In₂AsSb (112̄0) [P3m1, trigonal], 8.9 Å film / r2SCAN / ionization potential: 5.13 eV
cubic barium fluoride (1 1 1) [Fm3̄m, cubic], 14.5 Å film / LDA / ionization potential: 7.57 eV
W₂MoS₃Se₃, I_Se center (site 3 of 3) in a sheet, 11.1% I / PBE (remark: doubtful) / ionization potential: 3.99 eV
GaN, (110) film, about 11 Å thick, with In for the outermost Ga / PBE+D4 / ionization potential: 4.65 eV